Calculations on a Ga atom (bonded to 4 O; 3.50 Å from the defect) at an O vacancy (charge 0; the missing O was bonded to 1 In and 2 Ga; nearest metals Ga at 1.7 Å, In at 1.9 Å, Ga at 2.4 Å, In at 3.3 Å and Ga at 3.4 Å) in amorphous InGaZnO4 quenched at 3 K/ps with HSE06 on r2SCAN geometries (remark: such values missed their lab check; a learned potential made the glass) yield a gallium-71 quadrupolar coupling C_Q of 16.6 MHz.